Within WC, Mg2LaAs2 (P-3m1) is found to have a density of electronic states g(E) within roughly 0.2 eV on either side of the Fermi level of 0.382 states/eV per atom.
Within HSE06 hybrid DFT, ordered In0.8Al0.2Sb (#119) is found to have a calculated Eg of 0.63 eV.
H8PNF2 (#216) was studied in r2SCAN meta-GGA, where its atomic volume equals 7.6 Å³ per atom.
Within r2SCAN meta-GGA, InPdPt (#12) is found to have an atomic volume of 16.6 Å³ per atom.
Ta4W3Nb2 (#164) was studied in N12, where its atomic volume equals 16.9 Å³ per atom.
ZnBeSi2Sb3P (#1) was studied in PET-OMat-S (machine-learned potential), where its bulk modulus K equals 61 GPa.
CaAs2N4 (Cc) was studied in PET-OMat-S (machine-learned potential), where its shear modulus (VRH average) equals 38.97 GPa, its E_VRH equals 97.76 GPa, its ω_max(Γ) of the simulation cell equals 940.8 1/cm, its ν (Hill average) equals 0.255, its aggregate compressional wave velocity VP equals 5.400 km/s and its polycrystalline shear wave velocity equals 3.099 km/s.
Within GW (G0W0@HSE06), kesterite SnZnAg2Te4 (+2.25% biaxial strain in the (001) plane, other dimensions held) is found to have a calculated Eg of 0.89 eV.